DFT results

Crystal	Symmetry	Case	Method	Remark	Result
amorphous In-Zn oxide (In:Zn = 5:1)	-	O atom (bonded to 3 In and 1 Zn; 3.75 Å from the defect) at an O vacancy holding one H (charge +1; as H on metal; the missing O was bonded to 3 In and 1 Zn; nearest metals In at 2.1 Å, In at 2.2 Å, In at 2.6 Å, Zn at 3.3 Å and In at 3.4 Å)	HSE06 on r2SCAN geometries	such values missed their lab check; a learned potential made the glass	NQCC C_Q for ¹⁷O 2.67 MHz
tungstenite (tungsten disulfide)	P63/mmc	Ta replacing W next to H at an interstitial site (Ta_W–H_i), 2H polytype, at the measured lattice, charge 0, C2v symmetry, local vibrational mode: the 3rd highest of 4	RPBE	-	harmonic vibrational frequency 689 cm⁻¹
gas-phase abstraction reaction of O atoms with Zn(C2H5)2 to give Zn(C2H4)(C2H5) and OH	-	-	ωB97X-D3(BJ)	-	Hirshfeld partial charge on the Zn atom of the first product 0.46 e; d(O–H) of the new bond in the second product 0.98 Å; Mayer bond order (MBO) of the newly formed O–H bond in the second product 0.99; Hirshfeld partial charge q(O) in the second product -0.17 e
Zn at the Rh Σ3 (112)[1-10] symmetric tilt GB (fcc)	-	substitutional at the most open Rh site, one solute per 0.71 nm²	r²SCAN	this method missed its lab check	E_seg relative to a substitutional site in bulk Rh (negative if bound) -0.04 eV